compound	space group	method	result
Ta12W	R-3m, no. 166	DFT-r2SCAN	density of states at the Fermi energy including spin-orbit interaction 0.59 per eV per atom; E_coh with spin-orbit coupling 7.45 eV per atom
Hf2Ti4In3N3	C2/c, no. 15	DFT-r2SCAN	density of states at the Fermi energy including spin-orbit interaction 0.47 per eV per atom
Sc4CuC2Sb	P-6m2, no. 187	DFT-r2SCAN	density of states at the Fermi energy including spin-orbit interaction 0.35 per eV per atom
ScIrGaAl4	P4/mmm, no. 123	DFT-r2SCAN	density of states at the Fermi energy including spin-orbit interaction 0.25 per eV per atom
TlCeH2Br8	P-1, no. 2	r2SCAN+rVV10	density of states at the Fermi energy including spin-orbit interaction 0.41 per eV per atom
Sr2ThHfP4	P2/m, no. 10	r2SCAN+rVV10	density of states at the Fermi energy including spin-orbit interaction 0.009 per eV per atom
NaBeCrTe3	Cmcm, no. 63	r2SCAN+rVV10	density of states at the Fermi energy including spin-orbit interaction 0.15 per eV per atom
Hf3MnAl3Si2	P-62m, no. 189	DFT-r2SCAN	density of states at the Fermi energy including spin-orbit interaction 0.48 per eV per atom; E_coh with spin-orbit coupling 5.13 eV per atom
Y3ScTe4	Cmmm, no. 65	r2SCAN+rVV10	density of states at the Fermi energy including spin-orbit interaction 0.66 per eV per atom
Ca2MgIr3Ga4	P-4m2, no. 115	DFT-r2SCAN	density of states at the Fermi energy including spin-orbit interaction 0.47 per eV per atom
BaAuGe2	Cmcm, no. 63	DFT-r2SCAN	density of states at the Fermi energy including spin-orbit interaction 0.26 per eV per atom
Ca2Ir3Si	R-3m, no. 166	DFT-r2SCAN	density of states at the Fermi energy including spin-orbit interaction 0.80 per eV per atom; E_coh with spin-orbit coupling 5.34 eV per atom
Y2RhIrGe2	Pmc21, no. 26	DFT-r2SCAN	density of states at the Fermi energy including spin-orbit interaction 0.35 per eV per atom
Sc12Ni6Pt	Im-3	DFT-r2SCAN	density of states at the Fermi energy including spin-orbit interaction 0.92 per eV per atom; E_coh with spin-orbit coupling 4.67 eV per atom
ZrMn6GaSn5	P-6m2, no. 187	DFT-r2SCAN	density of states at the Fermi energy including spin-orbit interaction 0.56 per eV per atom
Ba2Au4In3Ga	P-4m2, no. 115	DFT-r2SCAN	density of states at the Fermi energy including spin-orbit interaction 0.52 per eV per atom
Hf2CoP2	P63/mmc	DFT-r2SCAN	density of states at the Fermi energy including spin-orbit interaction 0.26 per eV per atom; E_coh with spin-orbit coupling 5.86 eV per atom
NaPd3Sn2	P6mm, no. 183	DFT-r2SCAN	density of states at the Fermi energy including spin-orbit interaction 0.51 per eV per atom
Y2CoIrAl	Imm2, no. 44	DFT-r2SCAN	density of states at the Fermi energy including spin-orbit interaction 0.60 per eV per atom; E_coh with spin-orbit coupling 5.18 eV per atom
TaV3Se8	P-6m2	r2SCAN+rVV10	density of states at the Fermi energy including spin-orbit interaction 0.14 per eV per atom
Sc2OsPt	Fm-3m, no. 225	DFT-r2SCAN	density of states at the Fermi energy including spin-orbit interaction 0.20 per eV per atom; E_coh with spin-orbit coupling 6.13 eV per atom
Mn2Pd6Pt	C2/m, no. 12	DFT-r2SCAN	density of states at the Fermi energy including spin-orbit interaction 0.85 per eV per atom
Sc2OsIr	Fm-3m, no. 225	DFT-r2SCAN	density of states at the Fermi energy including spin-orbit interaction 0.51 per eV per atom; E_coh with spin-orbit coupling 6.30 eV per atom
ordered Ta1.5Nb0.5Co	Fmm2, no. 42	DFT-r2SCAN	density of states at the Fermi energy including spin-orbit interaction 0.82 per eV per atom; E_coh with spin-orbit coupling 6.53 eV per atom